At the DFT-r2SCAN level, monoclinic CoCrS<sub>3</sub> (#11) shows a per-atom electron population of the occupied Co(3d) states of 7.7, a Co 3d-band center vs. VBM (occupied states) of -2.07 eV, a per-atom electron population of the occupied Cr(3d) states of 4.8, a Cr 3d-band center vs. VBM (occupied states) of -2.32 eV, a per-atom electron population of the occupied S(3p) states of 4.6 and a S 3p-band center vs. VBM (occupied states) of -3.67 eV.

According to DFT-r2SCAN, La7PN5 (Cmcm) has a per-atom electron population of the occupied N(2p) states of 3.9 and a barycentre of the filled part of the N 2p band referenced to the Fermi energy of -2.74 eV.

At the DFT-r2SCAN level, hexagonal TiNbIn (#194) shows a per-atom electron population of the occupied Ti(3d) states of 2.9, a barycentre of the filled part of the Ti 3d band referenced to the Fermi energy of -1.40 eV, a per-atom electron population of the occupied Nb(4d) states of 4.3, a barycentre of the filled part of the Nb 4d band referenced to the Fermi energy of -1.65 eV, a per-atom electron population of the occupied In(5s) states of 1.1 and a barycentre of the filled part of the In 5s band referenced to the Fermi energy of -6.32 eV.

According to DFT-r2SCAN, tetragonal TaRhPt<sub>2</sub> (#123) has a per-atom electron population of the occupied Ta(5d) states of 3.7, a barycentre of the filled part of the Ta 5d band referenced to the Fermi energy of -4.36 eV, a per-atom electron population of the occupied Rh(4d) states of 8.3, a barycentre of the filled part of the Rh 4d band referenced to the Fermi energy of -3.35 eV, a per-atom electron population of the occupied Pt(5d) states of 8.9 and a barycentre of the filled part of the Pt 5d band referenced to the Fermi energy of -4.54 eV.

According to DFT-r2SCAN, orthorhombic Mg<sub>2</sub>PtNpO<sub>8</sub> (#65) has a per-atom electron population of the occupied Pt(5d) states of 7.1, a barycentre of the filled part of the Pt 5d band referenced to the Fermi energy of -5.25 eV, a per-atom electron population of the occupied Np(6d) states of 1.6, a barycentre of the filled part of the Np 6d band referenced to the Fermi energy of -4.17 eV, a per-atom electron population of the occupied Np(5f) states of 3.6 and a barycentre of the filled part of the Np 5f band referenced to the Fermi energy of -1.79 eV.

At the DFT-r2SCAN level, rhombohedral CaAg<sub>4</sub>Ga<sub>2</sub> (#166) shows a per-atom electron population of the occupied Ag(4d) states of 9.8, a barycentre of the filled part of the Ag 4d band referenced to the Fermi energy of -5.08 eV, a per-atom electron population of the occupied Ga(4s) states of 1.5, a barycentre of the filled part of the Ga 4s band referenced to the Fermi energy of -6.37 eV, a per-atom electron population of the occupied Ga(4p) states of 2.8 and a barycentre of the filled part of the Ga 4p band referenced to the Fermi energy of -2.51 eV.

According to r2SCAN+rVV10, monoclinic C<sub>5</sub>H<sub>4</sub>MnN<sub>2</sub>O<sub>5</sub> (#4) has a per-atom electron population of the occupied Mn(3d) states of 5.2, a Mn 3d-band center vs. VBM (occupied states) of -1.67 eV, a per-atom electron population of the occupied C(2p) states of 2.1, a C 2p-band center vs. VBM (occupied states) of -6.81 eV, a per-atom electron population of the occupied O(2p) states of 4.8 and an O 2p-band center vs. VBM (occupied states) of -5.07 eV.

According to r2SCAN+rVV10, tetragonal RbTl<sub>2</sub>ZnCl<sub>5</sub> (#140) has a per-atom electron population of the occupied Rb(4p) states of 6.0, a Rb 4p-band center vs. VBM (occupied states) of -9.30 eV, a per-atom electron population of the occupied Tl(6s) states of 1.9, a Tl 6s-band center vs. VBM (occupied states) of -3.12 eV, a per-atom electron population of the occupied Tl(6p) states of 0.8 and a per-atom electron population of the occupied Zn(3d) states of 10.

At the DFT-r2SCAN level, trigonal K<sub>2</sub>TiF<sub>6</sub> (#164) shows a per-atom electron population of the occupied K(3p) states of 6.0, a K 3p-band center vs. VBM (occupied states) of -9.03 eV, a per-atom electron population of the occupied Ti(3d) states of 1.8, a Ti 3d-band center vs. VBM (occupied states) of -2.41 eV, a per-atom electron population of the occupied F(2p) states of 5.6 and a F 2p-band center vs. VBM (occupied states) of -1.20 eV.

At the r2SCAN+rVV10 level, CsInP2S7 (C2) shows a per-atom electron population of the occupied Cs(5p) states of 6.0, a Cs 5p-band center vs. VBM (occupied states) of -7.22 eV, a per-atom electron population of the occupied In(5s) states of 0.9, an In 5s-band center vs. VBM (occupied states) of -5.98 eV, a per-atom electron population of the occupied In(5p) states of 1.6 and a per-atom electron population of the occupied P(3p) states of 2.8.

According to DFT-r2SCAN, B2 NaCl (#221) has a per-atom electron population of the occupied Cl(3p) states of 5.8 and a Cl 3p-band center vs. VBM (occupied states) of -1.44 eV.

At the DFT-r2SCAN level, LaAc3N4 (Cmmm) shows a per-atom electron population of the occupied Ac(5f) states of 0.4, a barycentre of the filled part of the Ac 5f band referenced to the Fermi energy of -2.38 eV, a per-atom electron population of the occupied N(2p) states of 4.0 and a barycentre of the filled part of the N 2p band referenced to the Fermi energy of -1.50 eV.

At the DFT-r2SCAN level, La3Rh2 (R-3c) shows a per-atom electron population of the occupied La(5d) states of 2.0, a barycentre of the filled part of the La 5d band referenced to the Fermi energy of -2.02 eV, a per-atom electron population of the occupied La(4f) states of 0.2, a barycentre of the filled part of the La 4f band referenced to the Fermi energy of -2.12 eV, a per-atom electron population of the occupied Rh(4d) states of 8.3 and a barycentre of the filled part of the Rh 4d band referenced to the Fermi energy of -2.62 eV.

At the DFT-r2SCAN level, orthorhombic TiV<sub>2</sub>Ir (#40) shows a per-atom electron population of the occupied Ti(3d) states of 3.0, a barycentre of the filled part of the Ti 3d band referenced to the Fermi energy of -1.81 eV, a per-atom electron population of the occupied V(3d) states of 3.9, a barycentre of the filled part of the V 3d band referenced to the Fermi energy of -1.66 eV, a per-atom electron population of the occupied Ir(5d) states of 7.9 and a barycentre of the filled part of the Ir 5d band referenced to the Fermi energy of -3.65 eV.

At the DFT-r2SCAN level, orthorhombic Cu<sub>14</sub>GeSi (#38) shows a per-atom electron population of the occupied Cu(3d) states of 9.8, a barycentre of the filled part of the Cu 3d band referenced to the Fermi energy of -3.18 eV, a per-atom electron population of the occupied Ge(4s) states of 1.5, a barycentre of the filled part of the Ge 4s band referenced to the Fermi energy of -9.27 eV, a per-atom electron population of the occupied Ge(4p) states of 3.3 and a barycentre of the filled part of the Ge 4p band referenced to the Fermi energy of -4.97 eV.

At the r2SCAN+rVV10 level, tetragonal Cs<sub>2</sub>EuAt<sub>4</sub> (#139) shows a per-atom electron population of the occupied Cs(5p) states of 6.0, a Cs 5p-band center vs. VBM (occupied states) of -10.07 eV, a per-atom electron population of the occupied Eu(5d) states of 1.4, a Eu 5d-band center vs. VBM (occupied states) of -5.09 eV, a per-atom electron population of the occupied Eu(4f) states of 7.0 and a Eu 4f-band center vs. VBM (occupied states) of -0.04 eV.